Calculated properties

Al₄P₂AsSb (P-42m), uniaxial [110] strain of -2.4%; PBE+D3; energy relative to the unstrained cell 4.700 meV/atom; uniaxial stress, positive in tension -2.679 GPa